Calculated properties

[ωB97M-V//ωB97X-D3(BJ)] gaseous Co(CO)3(NO), name: tricarbonyl(nitrosyl)cobalt (remark: spin-contaminated): Co 3d weight in the excess-electron MO of the relaxed anion = 48 %, N 2p weight in the excess-electron MO of the relaxed anion = 18 %, O 2p weight in the excess-electron MO of the relaxed anion = 13 %, C 2p weight in the excess-electron MO of the relaxed anion = 12 %, C 2s weight in the excess-electron MO of the relaxed anion = 5 %